First-principles data

Crystal & Space group & Case & Functional & Remark & Result \\
\hline
ZrNi2Ge3 & I4/mmm & (001) surface, 11.9 Å film & r2SCAN & - & vacuum work function 5.25 eV \\
Zn2TiO4 & P4322 & Ag substituting for Zn (6-fold site), 1 in 8 & LDA & doubtful & net spin magnetic moment per cell 0.246 Bohr magnetons; largest local magnetic moment (spin contribution) 0.100 Bohr magnetons \\